rock-salt europium(II) sulfide by GGA-PBEsol (remark: the same as its TO mode, since it is a metal in this method) → LO(Γ) frequency 221 cm-1; vs observed: zone-centre LO phonon 278 cm⁻¹ (cubic, 2 K, IR measurement)
scheelite SrWO4 (space group I41/a) by revPBE+D3 (remark: the highest of several in any direction) → LO(Γ) frequency 878 cm-1
rock-salt TiN (space group Fm-3m) by B3LYP (remark: the same as its TO mode, since it is a metal in this method) → LO(Γ) frequency 509 cm-1
brucite Mg(OH)2 (space group P-3m1) by r2SCAN+D4 (remark: the highest of several in any direction) → LO(Γ) frequency 3857 cm-1
chalcopyrite ZnGeP2 (space group I-42d) by PBE+D3 (remark: the highest of several in any direction) → LO(Γ) frequency 398 cm-1
rock-salt NbC (space group Fm-3m) by revPBE+D3 (remark: the same as its TO mode, since it is a metal in this method) → LO(Γ) frequency 556 cm-1
spinel mercury chromium sulfide by HSE (remark: the highest of several) → LO(Γ) frequency 387 cm-1
perovskite terbium manganite by r²SCAN (remark: the highest of several in any direction; with HSE06's ε∞) → LO(Γ) frequency 730 cm-1
ytterbium telluride (YbTe) (space group Fm-3m) by rev-vdW-DF2 (remark: the same as its TO mode, since it is a metal in this method) → LO(Γ) frequency 120 cm-1; vs observed: zone-centre LO phonon 145 cm⁻¹ (IR)
rhombohedral chromium tribromide by r2SCAN+D3 (remark: D3 may have made this false; the highest of several in any direction; with HSE06's ε∞) → LO(Γ) frequency 314 cm-1
magnesium aluminate spinel by B3LYP (remark: the highest of several) → LO(Γ) frequency 849 cm-1